{"formula": "zincblende SiC", "case": "Fe_Si center, 3C, charge state -1, S = 5/2, approximately Td symmetry", "xc": "r2SCAN on HSE06 geometries", "spin population summed over all C atoms [electrons]": 0.94, "spin population summed over all Fe atoms [electrons]": 3.74, "spin population summed over all Si atoms [electrons]": 0.32}
{"formula": "diamond (C)", "case": "Ge_C–Cᵢ complex, charge state -1, total spin 1/2, point group approx. Cs", "xc": "DD-PBE0 on HSE06 geometries", "spin population summed over all C atoms [electrons]": 1.00, "spin population summed over all Ge atoms [electrons]": 0.00}